First-principles data

Task: estimate the revTPSS result for the Hf-Ti compound HfTi₂ (#191).
Answer: mass per unit volume 8.22 g/cm^3 and DOS at the Fermi level 0.87 per eV per atom

Q: What does r²SCAN give for Cu₆TiMoSe₈ (copper titanium molybdenum selenide) (#111)?
A: The shear modulus G is 24 GPa and the E is 59 GPa.

Task: estimate the r2SCAN+rVV10 result for CaSn7(SCN)8F8 (Cm).
Answer: calculated energy band gap 3.0 eV

Task: estimate the r²SCAN result for the (001) surface of Nb5Ir7 (Pmm2).
Answer: surface energy per unit area 2.5 J m⁻²

Task: estimate the RPBE result for a (001)-oriented surface of Sr₂LuIrO₆ (strontium lutetium iridium oxide) (#14).
Answer: adsorption energy of CO calculated with the RPBE functional -2.057 eV

Q: What does r2SCAN+rVV10 give for the Sc-Ni-Ir compound Sc₃Ni₂Ir (#164)?
A: The B0 is 136 GPa.

Task: estimate the r2SCAN+rVV10 result for the (0001) surface of ZnS2O6F2 (P-3).
Answer: ionization potential (IP) 8.3 eV

Task: estimate the r²SCAN result for the (11-21) surface of ZrPtAl (P-62m).
Answer: adsorption energy E_ads of H at the r2SCAN level -0.905 eV, CO adsorption energy (r2SCAN) -1.92 eV and r2SCAN adsorption energy of H relative to that of CO 1.02 eV

Q: What does r2SCAN+rVV10 give for Sn5(BF4)F9 (P21/c)?
A: The B0 is 20 GPa.

Q: What does r²SCAN give for Ni₆SnTe₂ (nickel tin telluride) (#107) (remark: the magnetic order is undecided)?
A: The magnetization M is 0.0 Bohr magnetons per atom.

Q: What does r²SCAN give for the (001) surface of La6Sn3O2 (I4/mmm) (remark: on (001), next to La and Sn, at a higher saddle than the lowest, with the bond at 1.90 Å)?
A: The TS energy for N₂ bond scission calculated with the r2SCAN meta-GGA is 0.756 eV.

Task: estimate the r²SCAN result for SrPm₄S₅ (strontium promethium sulfide) (#166).
Answer: shear modulus G 42 GPa and E 109 GPa

Task: estimate the the study of adsorption in HSE06+D4 (starting from r2SCAN's structures) result for a (100)-oriented surface of Sr-Pd-Bi compound SrPd₃Bi₂ (#12).
Answer: H adsorption energy (HSE06+D4) -0.23 eV, S adsorption energy (HSE06+D4) -1.13 eV and E_ads(H) − E_ads(S) (HSE06+D4) 0.90 eV

Task: estimate the the study of a defect (r2SCAN, against HSE06's band edges) result for a Rh dopant on a Si site (RhSi) in ordered CdSn₀.₅Si₀.₅P₂ (#82).
Answer: mid-gap defect formation energy in the most favourable chemical-potential limit 2.50 eV and defect formation energy at mid-gap on the lowest-energy site under the most favorable growth conditions 2.50 eV

Q: What does r²SCAN give for HfZr₂₆P₂₇ (hafnium zirconium phosphide) (#225)?
A: The mass per unit volume is 5.63 g/cm^3, the energy above the convex hull of competing phases is 45 meV per atom, the cohesive energy is 6.06 eV atom⁻¹ and the DOS at the Fermi level is 0.40 per eV per atom.

Task: estimate the r2SCANh result for InLu₁₅O₁₆Se₈ (#8).
Answer: enthalpy of formation -3.3 eV atom⁻¹